Relaxed structures from a DFT study of hexafluoroacetylacetone (enol) adsorbed on Si(111), with one CH3 on each top Si atom

They can include metastable forms and reference structures, such as a clean host or a free molecule. Learned potentials proposed many of the starting structures, and made any amorphous part.

A slab (C14F6H38O2Si54), relaxed in r2SCAN+rVV10 with the first 27 atoms held:
114
Lattice="11.531 0 0 -5.7655 9.9862 0 0 0 32" pbc="T T F"
H 1.919 1.111 5
H 5.762 1.111 5
H 9.606 1.111 5
H -0.003 4.44 5
H 3.841 4.44 5
H 7.684 4.44 5
H -1.925 7.769 5
H 1.919 7.769 5
H 5.762 7.769 5
Si 1.922 1.11 6.495
Si 5.766 1.11 6.495
Si 9.609 1.11 6.495
Si 0 4.438 6.495
Si 3.844 4.438 6.495
Si 7.687 4.438 6.495
Si -1.922 7.767 6.495
Si 1.922 7.767 6.495
Si 5.766 7.767 6.495
Si 0 0 7.28
Si 3.844 0 7.28
Si 7.687 0 7.28
Si -1.922 3.329 7.28
Si 1.922 3.329 7.28
Si 5.766 3.329 7.28
Si -3.844 6.657 7.28
Si 0 6.657 7.28
Si 3.844 6.657 7.28
Si 7.686 -0.001 9.63
Si 11.53 -0.001 9.629
Si 1.92 3.329 9.628
Si 5.767 3.329 9.628
Si 9.607 3.33 9.629
Si -3.843 6.656 9.628
Si -0.003 6.658 9.629
Si 3.843 6.658 9.629
Si -1.923 9.984 9.628
Si -0.002 2.22 10.411
Si 3.845 2.218 10.405
Si 7.688 2.218 10.418
Si -1.922 5.547 10.42
Si 1.919 5.549 10.411
Si 5.766 5.548 10.413
Si -3.845 8.874 10.413
Si 0 8.876 10.417
Si 3.843 8.876 10.417
Si -0.004 2.219 12.759
Si 3.847 2.215 12.751
Si 7.689 2.218 12.769
Si -1.924 5.547 12.772
Si 1.916 5.549 12.76
Si 5.767 5.547 12.762
Si -3.846 8.869 12.762
Si -0.002 8.874 12.769
Si 3.843 8.874 12.768
Si 1.923 1.107 13.53
Si 3.84 4.435 13.531
Si 5.766 1.108 13.555
Si 9.611 1.106 13.56
Si 0 4.435 13.559
Si 7.686 4.436 13.563
Si -1.923 7.767 13.565
Si 1.921 7.765 13.56
Si 5.763 7.763 13.561
C 1.922 1.116 15.434
C 3.837 4.437 15.435
C 5.754 1.115 15.462
C 9.619 1.109 15.467
C 0.01 4.433 15.468
C 7.685 4.435 15.469
C -1.929 7.772 15.47
C 1.92 7.765 15.466
C 5.765 7.761 15.466
H 2.534 0.306 15.835
H 0.907 0.993 15.815
H 4.739 0.989 15.844
H 2.315 2.062 15.811
H 4.472 3.637 15.821
H 2.828 4.295 15.825
H 4.219 5.385 15.816
H 6.364 0.301 15.86
H 10.227 0.292 15.859
H 8.608 0.995 15.861
H 10.026 2.044 15.856
H 6.15 2.054 15.852
H 0.608 3.605 15.854
H 8.294 3.618 15.859
H -1.002 4.328 15.863
H 6.674 4.316 15.863
H 0.428 5.363 15.856
H 8.087 5.371 15.861
H 2.524 6.946 15.861
H 6.367 6.939 15.858
H -1.322 6.955 15.864
H 4.753 7.65 15.86
H -2.942 7.653 15.86
H 0.907 7.654 15.856
H -1.529 8.707 15.866
H 2.329 8.7 15.855
H 6.176 8.692 15.86
F 5.381 5.362 18.151
F 0.317 1.713 18.295
F -4.596 9.704 18.298
H 4.83 1.797 18.43
O 3.623 0.757 18.458
O 5.15 2.756 18.509
C 2.675 1.534 18.624
F 3.278 5.691 18.573
C 2.806 2.95 18.717
C 4.068 3.467 18.668
C 1.271 0.931 18.828
H 1.947 3.592 18.842
C 4.346 4.947 18.882
F 1.026 0.837 20.148
F 4.642 5.163 20.174

A slab (C14F6H38O2Si54), relaxed in r2SCAN+rVV10 with the first 27 atoms held:
114
Lattice="11.531 0 0 -5.7655 9.9862 0 0 0 32" pbc="T T F"
H 1.919 1.111 5
H 5.762 1.111 5
H 9.606 1.111 5
H -0.003 4.44 5
H 3.841 4.44 5
H 7.684 4.44 5
H -1.925 7.769 5
H 1.919 7.769 5
H 5.762 7.769 5
Si 1.922 1.11 6.495
Si 5.766 1.11 6.495
Si 9.609 1.11 6.495
Si 0 4.438 6.495
Si 3.844 4.438 6.495
Si 7.687 4.438 6.495
Si -1.922 7.767 6.495
Si 1.922 7.767 6.495
Si 5.766 7.767 6.495
Si 0 0 7.28
Si 3.844 0 7.28
Si 7.687 0 7.28
Si -1.922 3.329 7.28
Si 1.922 3.329 7.28
Si 5.766 3.329 7.28
Si -3.844 6.657 7.28
Si 0 6.657 7.28
Si 3.844 6.657 7.28
Si -0.001 0 9.629
Si 7.687 0 9.63
Si -1.924 3.33 9.629
Si 1.921 3.329 9.628
Si 5.768 3.33 9.628
Si -3.843 6.657 9.628
Si -0.003 6.658 9.629
Si 3.843 6.658 9.629
Si -1.922 9.984 9.627
Si -0.002 2.22 10.412
Si 3.846 2.218 10.404
Si 7.688 2.219 10.418
Si -1.922 5.548 10.421
Si 1.92 5.549 10.411
Si 5.767 5.549 10.413
Si -3.844 8.875 10.414
Si 0 8.876 10.417
Si 3.843 8.877 10.417
Si 3.847 2.215 12.749
Si -0.004 2.22 12.76
Si 7.69 2.22 12.77
Si -1.924 5.548 12.774
Si 1.917 5.55 12.76
Si 5.768 5.548 12.762
Si -3.846 8.871 12.763
Si -0.001 8.875 12.768
Si 3.843 8.876 12.768
Si 1.923 1.109 13.531
Si 3.841 4.435 13.529
Si 5.767 1.109 13.555
Si 9.611 1.108 13.561
Si 0.001 4.437 13.56
Si 7.685 4.437 13.567
Si -1.923 7.768 13.564
Si 1.922 7.766 13.559
Si 5.763 7.765 13.561
C 1.929 1.124 15.436
C 3.849 4.434 15.433
C 5.751 1.112 15.462
C 9.621 1.111 15.468
C 0.014 4.435 15.469
C 7.687 4.438 15.472
C -1.927 7.775 15.47
C 1.923 7.765 15.465
C 5.767 7.765 15.466
H 2.54 0.312 15.832
H 0.916 1.008 15.826
H 4.734 0.984 15.836
H 2.331 2.069 15.808
H 4.483 3.63 15.811
H 2.84 4.295 15.828
H 4.237 5.379 15.814
H 6.36 0.297 15.859
H 10.228 0.292 15.859
H 8.61 0.998 15.864
H 6.142 2.049 15.862
H 10.029 2.046 15.856
H 0.614 3.608 15.854
H 8.298 3.622 15.861
H -0.997 4.329 15.867
H 6.679 4.319 15.874
H 0.433 5.365 15.857
H 8.092 5.374 15.861
H 2.53 6.948 15.858
H 6.372 6.946 15.859
H -1.322 6.957 15.864
H 0.911 7.649 15.856
H -2.94 7.66 15.86
H 4.755 7.651 15.862
H -1.523 8.71 15.862
H 2.329 8.701 15.855
H 6.175 8.699 15.857
F 5.28 5.573 18.231
F -4.39 9.689 18.242
H 4.542 1.444 18.442
F 3.119 5.732 18.352
O 3.744 0.82 18.522
F 0.359 1.601 18.509
O 5.123 2.917 18.456
C 4.078 3.558 18.621
C 2.713 1.605 18.674
C 2.784 2.969 18.715
H 1.895 3.568 18.837
C 4.196 5.082 18.823
C 1.405 0.862 18.898
F 4.282 5.338 20.14
F 1.261 0.599 20.207

A slab (C14F6H38O2Si54), relaxed in r2SCAN+rVV10 with the first 27 atoms held:
114
Lattice="11.531 0 0 -5.7655 9.9862 0 0 0 32" pbc="T T F"
H 1.919 1.111 5
H 5.762 1.111 5
H 9.606 1.111 5
H -0.003 4.44 5
H 3.841 4.44 5
H 7.684 4.44 5
H -1.925 7.769 5
H 1.919 7.769 5
H 5.762 7.769 5
Si 1.922 1.11 6.495
Si 5.766 1.11 6.495
Si 9.609 1.11 6.495
Si 0 4.438 6.495
Si 3.844 4.438 6.495
Si 7.687 4.438 6.495
Si -1.922 7.767 6.495
Si 1.922 7.767 6.495
Si 5.766 7.767 6.495
Si 0 0 7.28
Si 3.844 0 7.28
Si 7.687 0 7.28
Si -1.922 3.329 7.28
Si 1.922 3.329 7.28
Si 5.766 3.329 7.28
Si -3.844 6.657 7.28
Si 0 6.657 7.28
Si 3.844 6.657 7.28
Si 3.844 0 9.628
Si 7.689 0.001 9.629
Si 11.529 0.001 9.628
Si 1.921 3.33 9.629
Si 5.767 3.329 9.629
Si 9.608 3.328 9.628
Si 0 6.657 9.629
Si 3.843 6.657 9.63
Si 7.686 6.655 9.628
Si -0.001 2.22 10.413
Si 3.845 2.22 10.411
Si 7.688 2.219 10.418
Si -1.921 5.546 10.412
Si 1.922 5.548 10.418
Si 5.765 5.547 10.419
Si -3.845 8.875 10.405
Si 0.002 8.877 10.411
Si 3.844 8.876 10.418
Si -0.002 2.221 12.763
Si 3.848 2.221 12.759
Si 7.689 2.218 12.77
Si -1.922 5.542 12.762
Si 1.922 5.547 12.769
Si 5.764 5.546 12.771
Si -3.848 8.874 12.75
Si 0.004 8.876 12.759
Si 3.843 8.876 12.77
Si 1.925 1.107 13.532
Si -1.923 7.767 13.531
Si 5.766 1.107 13.556
Si 9.612 1.108 13.562
Si 0.001 4.438 13.561
Si 3.843 4.435 13.563
Si 7.688 4.438 13.561
Si 1.922 7.765 13.561
Si 5.767 7.766 13.559
C 1.927 1.087 15.436
C -1.916 7.77 15.436
C 5.753 1.105 15.463
C 9.618 1.109 15.468
C 0.005 4.439 15.467
C 3.84 4.427 15.469
C 7.694 4.441 15.467
C 1.919 7.772 15.467
C 5.78 7.771 15.467
H 2.518 0.245 15.804
H 0.911 0.982 15.818
H 4.733 1.009 15.841
H 2.351 2.005 15.845
H -1.314 6.944 15.817
H -2.927 7.667 15.834
H -1.492 8.703 15.814
H 6.34 0.274 15.86
H 10.219 0.287 15.859
H 8.606 1 15.862
H 6.169 2.033 15.859
H 10.032 2.041 15.86
H 0.609 3.618 15.857
H 4.451 3.612 15.861
H 8.301 3.622 15.857
H -1.006 4.33 15.864
H 2.829 4.303 15.861
H 6.683 4.327 15.861
H 0.418 5.371 15.856
H 4.239 5.364 15.863
H 8.104 5.375 15.857
H 2.523 6.953 15.861
H 6.394 6.955 15.854
H 4.771 7.649 15.864
H 0.907 7.659 15.86
H 2.326 8.707 15.856
H 6.181 8.71 15.854
F -0.322 6.81 18.182
F 0.312 0.398 18.311
F 1.136 2.405 18.313
H 4.827 0.379 18.453
O 3.606 1.401 18.477
F -2.43 6.449 18.548
O -0.603 9.411 18.528
C 2.669 0.61 18.635
C -1.676 8.683 18.676
C -2.946 9.181 18.719
C 1.257 1.193 18.842
H -3.796 8.527 18.835
C -1.381 7.206 18.888
F 1.014 1.284 20.162
F -1.116 6.987 20.186

A slab (C14F6H38O2Si54), relaxed in r2SCAN+rVV10 with the first 27 atoms held:
114
Lattice="11.531 0 0 -5.7655 9.9862 0 0 0 32" pbc="T T F"
H 1.919 1.111 5
H 5.762 1.111 5
H 9.606 1.111 5
H -0.003 4.44 5
H 3.841 4.44 5
H 7.684 4.44 5
H -1.925 7.769 5
H 1.919 7.769 5
H 5.762 7.769 5
Si 1.922 1.11 6.495
Si 5.766 1.11 6.495
Si 9.609 1.11 6.495
Si 0 4.438 6.495
Si 3.844 4.438 6.495
Si 7.687 4.438 6.495
Si -1.922 7.767 6.495
Si 1.922 7.767 6.495
Si 5.766 7.767 6.495
Si 0 0 7.28
Si 3.844 0 7.28
Si 7.687 0 7.28
Si -1.922 3.329 7.28
Si 1.922 3.329 7.28
Si 5.766 3.329 7.28
Si -3.844 6.657 7.28
Si 0 6.657 7.28
Si 3.844 6.657 7.28
Si 7.687 0.001 9.63
Si -1.923 3.329 9.63
Si 1.921 3.328 9.628
Si 5.766 3.329 9.629
Si -3.844 6.659 9.628
Si -0.002 6.66 9.628
Si 3.845 6.659 9.628
Si -1.923 9.985 9.629
Si 5.765 9.985 9.629
Si 0 2.217 10.412
Si 3.844 2.217 10.412
Si 7.688 2.219 10.417
Si -1.923 5.549 10.414
Si 1.921 5.55 10.406
Si 5.767 5.548 10.414
Si -3.844 8.877 10.419
Si 0 8.878 10.418
Si 3.844 8.877 10.418
Si 0 2.213 12.761
Si 3.843 2.216 12.76
Si 7.687 2.219 12.768
Si -1.925 5.55 12.763
Si 5.77 5.549 12.764
Si 1.921 5.552 12.752
Si -3.845 8.875 12.772
Si -0.001 8.878 12.769
Si 3.845 8.876 12.769
Si 0.002 4.436 13.533
Si 3.843 4.439 13.533
Si 1.923 1.11 13.559
Si 5.765 1.111 13.561
Si 9.609 1.109 13.56
Si 7.689 4.437 13.562
Si -1.921 7.766 13.562
Si 1.921 7.767 13.556
Si 5.765 7.765 13.565
C 0.004 4.434 15.437
C 3.839 4.431 15.436
C 1.922 1.119 15.467
C 5.762 1.117 15.468
C 9.613 1.109 15.467
C 7.694 4.442 15.468
C -1.914 7.768 15.468
C 1.926 7.754 15.464
C 5.767 7.758 15.47
H 0.629 3.629 15.827
H 4.454 3.612 15.814
H -1.007 4.296 15.822
H 2.823 4.296 15.815
H 0.386 5.383 15.821
H 4.233 5.365 15.841
H 2.542 6.937 15.845
H 2.521 0.297 15.863
H 6.368 0.299 15.861
H 10.217 0.287 15.856
H 0.907 1.014 15.857
H 4.75 1.002 15.859
H 8.6 0.996 15.858
H 10.02 2.042 15.86
H 2.337 2.052 15.854
H 6.167 2.053 15.859
H 8.297 3.621 15.861
H 6.682 4.333 15.864
H 8.106 5.375 15.857
H 6.378 6.941 15.859
H -1.3 6.956 15.86
H -2.924 7.643 15.864
H 0.915 7.629 15.857
H 4.758 7.636 15.868
H -1.515 8.707 15.855
H 2.328 8.688 15.86
H 6.17 8.693 15.863
F -1.592 5.407 18.127
F 3.99 2.646 18.258
F 5.36 4.327 18.333
O 3.294 6.006 18.486
O 0.815 6.429 18.535
H 1.814 6.591 18.462
F -0.908 3.401 18.593
C 3.047 4.805 18.641
C 1.732 4.261 18.729
C 0.688 5.138 18.683
H 1.563 3.202 18.843
C 4.232 3.837 18.833
C -0.753 4.698 18.884
F 4.41 3.623 20.149
F -1.102 4.879 20.167
